Simulation summary

[r2SCAN+rVV10] thortveitite-type scandium pyrogermanate, point defect Pb_Sc, 1/6 substitution: cell spin magnetic moment = 1 μB, largest single-site spin moment (m_max) = 0.200 μB
[PBEsol] Ba3Ga2, film, in (110) orientation,, thickness ≈ 12 Å, Sr substituted for the outermost Ba: mean nearest-neighbour (NN) spacing = 3.034 Å, vertical height h between the lowest and highest atoms = 10.21 Å, nearest-neighbour distance from a substitution site to the rest of the slab = 3.254 Å
[SevenNet-0 (machine-learned potential)] FeCo5Al6 [Cmmm]: G_Hill = 79.31 GPa, polycrystalline Young's modulus (Hill) = 209.4 GPa, Poisson's ratio (Voigt–Reuss–Hill average) = 0.320, longitudinal sound velocity vl (polycrystalline) = 7.017 km s⁻¹, S-wave velocity of the polycrystalline material = 3.608 km s⁻¹, elastic-constant Debye temperature TD = 530.9 K
[r2SCAN+rVV10] MnGeSe4 [P2/m]: density of states N(E) averaged over approximately EF ± 0.2 eV = 0.239 states/eV per atom, spin polarisation near the Fermi level = 21.52 %, largest single-site spin moment (m_max) = 3.226 μB
[LDA] D022 NbAl3 [I4/mmm]: density of states N(E) averaged over approximately EF ± 0.4 eV = 0.172 states/eV per atom
[r2SCAN] YCo2P2 [P4/nmm], point defect Zn_Co (4-fold site), 1/16 substitution (remark: doubtful): cell spin magnetic moment = 4.504 μB
[r2SCAN-L] PdAu2Ag5 [Pbam], neutral point defect Au_Pd, 32-atom supercell, elemental reference states (remark: doubtful: it includes the strain energy of another functional's geometry): energy of formation = 0.3 eV
[r2SCAN] HfTe (11-20) [P-6m2], 11.1 Å thick film: mean nearest-neighbour (NN) spacing = 2.863 Å, film thickness (nucleus to nucleus) = 10.10 Å, minimum nearest-neighbour distance = 2.824 Å
[r2SCAN+D3(BJ)] Hf2TaSe3Te3 [P1]: calculated band gap Eg = 0.0 eV
[r2SCAN] Sc2Ni6B [Fm-3m], point defect Ga_B, 1/4 substitution: a-axis length = 7.602 Å, average distance from the dopant site to its 6 nearest neighbors = 2.277 Å, relative change in mean atomic volume = 3.733 %
[rVV10] Nb4MoS10 [R3m], neutral point defect V_Nb (site 4 of 4), calculated in a cell of 45 atoms: density of states N(E) averaged over approximately EF ± 0.4 eV = 0.502 states/eV per atom
[r2SCAN] Ca3Cu2O5 [Immm]: density of states N(E) averaged over approximately EF ± 0.2 eV = 0.222 states/eV per atom
[r2SCAN] Ta2NbVO10 [Amm2], neutral point defect Vac_O (site 1 of 6), calculated in a cell of 28 atoms: cell spin magnetic moment = 2 μB, largest single-site spin moment (m_max) = 0.739 μB
[rVV10] Li2Ba2ZrS5 [C2/m], (010) surface, 6.0 Å film: CBM depth below vacuum = 4.1 eV
[HSE06] BaMgPdAl (11-20) [R3m], 4.5 Å thick film: work function = 3.0 eV
[DD-RSH-CAM] SrCa5O6 [C2/m], point defect Bi_Ca (site 1 of 3), 1/15 substitution: calculated widest gap in the density of states around EF = 2.722 eV, calculated energy separation between the highest filled and lowest empty states = 2.711 eV, cell spin magnetic moment = 1 μB, largest single-site spin moment (m_max) = 0.203 μB
[optB86b-vdW] La2Ni2Sn [P4/mbm] (remark: doubtful: it includes the strain energy of another functional's geometry): formation energy = -0.6 eV/atom
[r2SCAN] TiV2C2 [Immm], point defect N_C, 25% N doping: density of states N(E) averaged over approximately EF ± 0.4 eV = 0.423 states/eV per atom
[r2SCAN+rVV10] MnSbS2Cl [Pnma], (010) surface, 7.5 Å film (remark: not the ground state): CBM depth below vacuum = 4.0 eV
[HSEsol] CuGaTi2O6 [R3]: calculated widest gap in the density of states around EF = 2.181 eV, calculated energy separation between the highest filled and lowest empty states = 2.181 eV
[HSE06] NiAu3 [I4/mmm], Pd substituting for Au (site 3 of 3), 3.33% Pd (remark: doubtful): density of states N(E) averaged over approximately EF ± 0.4 eV = 0.336 states/eV per atom
[r2SCAN] Y3Ag8 (100) [C2/m], 9.1 Å thick film: density of states N(E) averaged over approximately EF ± 0.2 eV = 0.554 states/eV per atom
[HSE06] alpha-BiSeO3Cl, point defect Te_Se, 1/4 substitution: a-axis length = 6.760 Å, unit-cell parameter b = 8.013 Å, c = 8.723 Å, average distance from the dopant site to its 3 nearest neighbors = 1.875 Å, relative change in mean atomic volume = 0.922 %
[r2SCAN] ZnPbAsSb [I212121]: formation energy = -0.1 eV/atom
[r2SCAN] SrGe2As2, neutral point defect V_Sr in a sheet, calculated in a cell of 35 atoms: vertical height h between the lowest and highest atoms = 6.771 Å, average displacement of first-nearest-neighbor atoms away from the defect site = -0.031 Å, maximum atomic displacement in the host lattice = 0.115 Å
[r2SCAN+rVV10] Fe5Si3 [P63/mcm], Nb substituting for Fe (8-fold site), 1 in 20 (remark: doubtful: it includes the strain energy of another functional's geometry): substitution energy E_sub = 1.5 eV
[HSE06] BaMoF6, film, in (11-20) orientation,, around 11 Å in thickness, indices relative to the ordered structure's axes: CBM depth below vacuum = 5.9 eV
[r2SCAN] Mn2Ga5 (100) [P4/mbm], 4.3 Å thick film (remark: doubtful: it includes the strain energy of another functional's geometry): surface energy γ = 1.3 J/m²
[r2SCAN] RhCu2Al3 [P4/mmm], point defect Pb_Al (next to 6 Al, 4 Cu and 4 Rh), 1/12 substitution: a-axis length = 3.061 Å, c = 8.729 Å, average distance from the dopant site to its 14 nearest neighbors = 2.889 Å, relative change in mean atomic volume = 4.407 %
[r2SCAN] Ni4Si [I4/m], point defect Zn_Ni, 6.25% Zn doping: c = 3.556 Å, average distance from the dopant site to its 12 nearest neighbors = 2.491 Å, relative change in mean atomic volume = 1.440 %
[SevenNet-l3i5 (machine-learned potential)] ZrCoNiSn [F-43m], point defect Pd_Co, 1/8 substitution: substitution energy E_sub = -0.6 eV
[r2SCAN+SOC] RhCuAl2 [Fm-3m], neutral Al vacancy, 32-atom cell: density of states N(E) averaged over approximately EF ± 0.4 eV = 0.350 states/eV per atom